Simulation summary

Task: estimate the r2SCAN meta-GGA result for a defect pair of a substitutional oxygen impurity at the nitrogen site and a substitutional boron impurity at the silicon site (O_N–B_Si) in beta-N₄Si₃ (charge 0, on the N site with 3 Si at 1.73 Å) (remark: such values missed their lab check).
Answer: initial-state N 1s core-level binding energy shift relative to the pristine crystal for an atom 3.8 Å from the defect center -0.11 eV and initial-state N 1s core-level binding energy shift relative to the pristine crystal for an atom 3.9 Å from the defect center -0.16 eV